First-principles data

## amorphous TiSi2O6, one Kr atom
transition-state theory on r2SCAN on r2SCAN+rVV10 geometries results
remark: not checked against measurements; a learned potential made the glass; uncertain by an order of magnitude or more; a real film may be far more permeable
5-cell median of log₁₀ permeability at 25 °C in the dilute limit, with permeability in mol·m/(m²·s·Pa): -53.7
5-cell median of log₁₀ permeability at 200 °C in the dilute limit, with permeability in mol·m/(m²·s·Pa): -39.2
5-cell median of log₁₀ permeability at 400 °C in the dilute limit, with permeability in mol·m/(m²·s·Pa): -31.8
5-cell median of log₁₀ permeability at 900 °C in the dilute limit, with permeability in mol·m/(m²·s·Pa): -24.3

## CaMgSi2O6 in non-crystalline form, one N2 molecule, at one cell's bottleneck, in a ring of 2 Ca, 1 Mg, 4 Si and 7 O atoms, centred 2.17 Å from the nearest atom of the undisturbed glass, closest contact N to O 2.43 Å
transition-state theory on r2SCAN+rVV10 results
remark: not checked against measurements; a learned potential made the glass; bonds of the glass change; uncertain by an order of magnitude or more; a real film may be far more permeable
log10(P in mol/m/s/Pa) for the given cell, dilute-gas regime, 25 °C: -44.1
log10(P in mol/m/s/Pa) for the given cell, dilute-gas regime, 200 °C: -33.5
log10(P in mol/m/s/Pa) for the given cell, dilute-gas regime, 400 °C: -28.1
log10(P in mol/m/s/Pa) for the given cell, dilute-gas regime, 900 °C: -22.5